Computed values

Formula & Space group & Functional & Remark & Result \\
\hline
Cu2Al2Te3Se & C2 & r²SCAN+rVV10 & - & C46 0.1 GPa \\
tetragonal inverse spinel magnesium orthostannate & - & DFT (r2SCAN) & - & C11 259 GPa; C12 68.2 GPa; C13 113 GPa; C33 216 GPa; C44 96.9 GPa; C66 51.9 GPa \\
PbNiCo3O8 & C2/m & r²SCAN+U & - & C44 44.7 GPa; C55 58.5 GPa; C66 85.7 GPa; C15 9.2 GPa; C25 -9.1 GPa; C35 1.3 GPa \\
Sr$_4$Sb$_2$O & P2$_1$/m & r²SCAN+rVV10 & - & C44 22.0 GPa; C55 24.5 GPa; C66 14.4 GPa; C15 -20.0 GPa; C25 0.4 GPa; C35 1.8 GPa \\
Lu2ReC2 & Pnma & DFT (r2SCAN) & - & C11 281 GPa; C12 54.4 GPa; C13 85.1 GPa; C22 310 GPa; C23 65.7 GPa; C33 268 GPa \\
Cu$_5$YBa$_2$S$_6$ & C2/m & DFT (r2SCAN) & - & C46 0.7 GPa \\
alpha-CoV2O6 & C2/m & r²SCAN+U & - & C11 126 GPa; C12 79.4 GPa; C13 30.9 GPa; C22 228 GPa; C23 76.3 GPa; C33 87.7 GPa \\
Ni4B3 & C2/c & DFT (r2SCAN) & - & C11 478 GPa; C12 185 GPa; C13 188 GPa; C22 385 GPa; C23 118 GPa; C33 335 GPa \\
BiLuO$_4$ & C2/c & DFT (r2SCAN) & - & C11 273 GPa; C12 70.5 GPa; C13 166 GPa; C22 235 GPa; C23 84.1 GPa; C33 219 GPa \\
BaAg2TeSe4 & I222 & r²SCAN+rVV10 & elastically unstable & C44 -14.8 GPa; C55 -2.9 GPa; C66 9.0 GPa \\
Mg2CuGa6 & C2/m & DFT (r2SCAN) & - & C11 94.8 GPa; C12 71.6 GPa; C13 39.1 GPa; C22 95.8 GPa; C23 44.7 GPa; C33 124 GPa \\
LaScZn2 & P4/mmm & DFT (r2SCAN) & - & C11 76.3 GPa; C12 56.8 GPa; C13 48.3 GPa; C33 104 GPa; C44 36.0 GPa; C66 57.1 GPa \\
SrFe$_2$P$_4$O$_{14}$ & P-1 & r²SCAN+U & - & C11 154 GPa; C12 50.3 GPa; C13 47.6 GPa; C22 187 GPa; C23 50.3 GPa; C33 116 GPa \\
Mn$_2$SrO$_6$ & P-31m & r²SCAN+U & - & C11 201 GPa; C12 125 GPa; C13 60.4 GPa; C33 115 GPa; C44 39.0 GPa; C15 24.3 GPa \\
Cu2Al2TeSe3 & C2 & DFT (r2SCAN) & - & C46 0.4 GPa \\
Ca3Mg2Al4 & C2/m & DFT (r2SCAN) & - & C44 36.3 GPa; C55 32.0 GPa; C66 45.3 GPa; C15 -9.8 GPa; C25 -1.2 GPa; C35 -11.1 GPa \\
GaMgBa$_2$ & Cmcm & DFT (r2SCAN) & - & C44 20.9 GPa; C55 7.4 GPa; C66 11.0 GPa \\
Cu$_2$CoLa$_2$ & C2/m & DFT (r2SCAN) & - & C44 12.9 GPa; C55 24.4 GPa; C66 13.4 GPa; C15 1.3 GPa; C25 5.1 GPa; C35 6.5 GPa \\
CaSb$_2$O$_4$ & C2/m & r²SCAN+rVV10 & - & C44 39.3 GPa; C55 10.0 GPa; C66 10.3 GPa; C15 3.4 GPa; C25 -2.3 GPa; C35 1.0 GPa \\
Bi$_4$Hg$_3$Sb$_2$ & P-1 & r²SCAN+rVV10 & - & C44 9.2 GPa; C55 3.6 GPa; C66 4.6 GPa; C14 0.4 GPa; C15 -1.0 GPa; C16 -0.5 GPa \\
PtLa$_2$Ge & P2$_1$/m & DFT (r2SCAN) & - & C46 0.4 GPa \\
phosphorus trioxide (P$_4$O$_6$) & P2$_1$/m & r²SCAN+rVV10 & elastically unstable & C46 7.8 GPa \\
CoFe$_3$V$_2$P$_6$O$_{24}$ & P1 & r²SCAN+U & - & C44 52.9 GPa; C55 43.3 GPa; C66 52.9 GPa; C14 9.6 GPa; C15 -5.0 GPa; C16 6.7 GPa \\
Ga$_3$Co & Pnma & DFT (r2SCAN) & elastically unstable & C44 72.6 GPa; C55 -5.5 GPa; C66 64.4 GPa \\